First-principles data

Calculations on MoO2Cl2 adsorbed on bare NiAl(110) (coverage 1.08 per nm², intact) with rev-vdW-DF2 yield a length of the shortest adsorbate-to-surface Mo-Ni bond of 2.26 Å.